| Formula | Symmetry | System | measured | Functional | Result |
|---|---|---|---|---|---|
| V6Ir6Be2Ge5 | P3m1 | no spin | - | r2SCAN | ρ_calc 10.59 g/cc; E_coh per atom 5.66 eV per atom |
| Sc3Hg4C | Immm | - | - | r2SCAN | ρ_calc 9.68 g/cc; decomposition energy ΔEd (compound minus competing phases) 29 meV atom⁻¹; E_coh per atom 3.08 eV per atom; electronic density of states at the Fermi level N(EF) 0.66 per eV per atom |
| ordered Rb0.5Li0.5F | C2/c | - | - | PBE | ρ_calc 3.26 g/cc; decomposition energy ΔEd (compound minus competing phases) 1 meV atom⁻¹; E_coh per atom 3.98 eV per atom |
| FeS16 | P-4 | - | - | PBE | ρ_calc 0.96 g/cc; decomposition energy ΔEd (compound minus competing phases) 99 meV atom⁻¹; E_coh per atom 3.16 eV per atom |
| LiBO2 | P21 | - | LiBO2 (P21/c): density = 2.18 g/cm³ | r2SCAN+rVV10 | ρ_calc 2.28 g/cc; decomposition energy ΔEd (compound minus competing phases) 38 meV atom⁻¹; E_coh per atom 5.97 eV per atom |
| BaFe3(PO4)3 | Imma | - | - | r2SCAN+U | ρ_calc 4.12 g/cc; decomposition energy ΔEd (compound minus competing phases) -15 meV atom⁻¹ |
| K6TiTe4 | P42/nmc | - | - | r2SCAN | ρ_calc 2.78 g/cc; decomposition energy ΔEd (compound minus competing phases) 103 meV atom⁻¹; E_coh per atom 2.77 eV per atom |
| CsRbSe3 | Cmc21 | - | - | r2SCAN | ρ_calc 4.13 g/cc; decomposition energy ΔEd (compound minus competing phases) -4 meV atom⁻¹; E_coh per atom 2.78 eV per atom |
| Ti2MoSi6 | C222 | - | - | r2SCAN | ρ_calc 4.85 g/cc; decomposition energy ΔEd (compound minus competing phases) 12 meV atom⁻¹; E_coh per atom 5.29 eV per atom; electronic density of states at the Fermi level N(EF) 0.26 per eV per atom |
| K2CS3 | C2/c | - | - | r2SCAN | ρ_calc 1.91 g/cc; decomposition energy ΔEd (compound minus competing phases) 119 meV atom⁻¹; E_coh per atom 3.71 eV per atom |
| EuFe4Al8 | I4/mmm | - | - | r2SCAN | ρ_calc 5.06 g/cc; decomposition energy ΔEd (compound minus competing phases) -27 meV atom⁻¹; E_coh per atom 4.13 eV per atom; electronic density of states at the Fermi level N(EF) 0.57 per eV per atom |
| Sc5Ga3 | I4/mcm | no spin | - | r2SCAN | ρ_calc 4.45 g/cc; E_coh per atom 4.18 eV per atom; electronic density of states at the Fermi level N(EF) 0.68 per eV per atom |
| LiCrGeO4 | Cmcm | - | LiCrGeO4 (spinel, Fd-3m): density = 4.72 g/cm³ (X-ray density) | r2SCAN+U | ρ_calc 4.63 g/cc; decomposition energy ΔEd (compound minus competing phases) 66 meV atom⁻¹ |
| NaLi4NBr2 | R-3m | - | - | r2SCAN | ρ_calc 2.82 g/cc; decomposition energy ΔEd (compound minus competing phases) 29 meV atom⁻¹; E_coh per atom 2.95 eV per atom |
| Mn8FeGe | P21 | - | - | r2SCAN | ρ_calc 6.77 g/cc; decomposition energy ΔEd (compound minus competing phases) 72 meV atom⁻¹; E_coh per atom 3.42 eV per atom; electronic density of states at the Fermi level N(EF) 0.75 per eV per atom |
| CaFe(CN)2 | R-3m | - | - | r2SCAN | ρ_calc 2.62 g/cc; decomposition energy ΔEd (compound minus competing phases) 533 meV atom⁻¹; E_coh per atom 5.41 eV per atom; electronic density of states at the Fermi level N(EF) 0.28 per eV per atom |
| CsYbI3 | Pnma | - | - | r2SCAN+rVV10 | ρ_calc 5.38 g/cc; decomposition energy ΔEd (compound minus competing phases) -22 meV atom⁻¹; E_coh per atom 3.27 eV per atom |
| Np3Si4 | Cmmm | - | - | r2SCAN | ρ_calc 9.48 g/cc; decomposition energy ΔEd (compound minus competing phases) 65 meV atom⁻¹; E_coh per atom 5.05 eV per atom; electronic density of states at the Fermi level N(EF) 0.58 per eV per atom |
| Cu3Nb2O8 | P-1 | - | - | r2SCAN | ρ_calc 5.59 g/cc; decomposition energy ΔEd (compound minus competing phases) 24 meV atom⁻¹; E_coh per atom 5.52 eV per atom |
| Ti2VSb | P42/mmc | - | - | r2SCAN | ρ_calc 6.57 g/cc; decomposition energy ΔEd (compound minus competing phases) 29 meV atom⁻¹; E_coh per atom 4.53 eV per atom; electronic density of states at the Fermi level N(EF) 1.07 per eV per atom |
| Ag2HgSiS4 | I-42m | - | - | r2SCAN | ρ_calc 5.30 g/cc; E_coh per atom 3.25 eV per atom |
| La2CuFeO6 | R-3 | - | - | r2SCAN+U | ρ_calc 6.94 g/cc; decomposition energy ΔEd (compound minus competing phases) -6 meV atom⁻¹ |
| Ac2MgFeO6 | C2/m | - | - | r2SCAN+U | ρ_calc 8.40 g/cc; decomposition energy ΔEd (compound minus competing phases) 1 meV atom⁻¹ |
| Y6WO12 | R-3 | - | Y6WO12 (Fm-3m): density = 6000 kg/m³ | r2SCAN | ρ_calc 5.89 g/cc; decomposition energy ΔEd (compound minus competing phases) -17 meV atom⁻¹; E_coh per atom 7.14 eV per atom |
| NaGdMnF6 | P3 | - | - | PBE | ρ_calc 5.12 g/cc; decomposition energy ΔEd (compound minus competing phases) 40 meV atom⁻¹; E_coh per atom 4.90 eV per atom |
| CuCr2O4 | I41md | - | CuCr2O4 (tetragonal spinel, I41/amd): density = 5.4 g/cm³ | r2SCAN | ρ_calc 5.47 g/cc; decomposition energy ΔEd (compound minus competing phases) 6 meV atom⁻¹; E_coh per atom 5.13 eV per atom |
| ZrMnAl | Cmcm | - | - | r2SCAN | ρ_calc 5.56 g/cc |
| K4MnPd3F12 | P-1 | - | - | HSE06 | ρ_calc 4.08 g/cc |
| vacancy-ordered double perovskite K2TeI6 | P21/c | - | - | PBE | ρ_calc 3.92 g/cc; decomposition energy ΔEd (compound minus competing phases) -25 meV atom⁻¹; E_coh per atom 2.10 eV per atom |
| Cs3MnO2(SeO3) | P-1 | - | - | r2SCAN+U | ρ_calc 4.65 g/cc |
| Eu2YBe2Si4 | Cmmm | - | - | r2SCAN | ρ_calc 5.11 g/cc; E_coh per atom 4.43 eV per atom; electronic density of states at the Fermi level N(EF) 0.62 per eV per atom |
| CaFe3O6 | R-3 | - | - | r2SCAN+U | ρ_calc 4.70 g/cc; decomposition energy ΔEd (compound minus competing phases) 104 meV atom⁻¹ |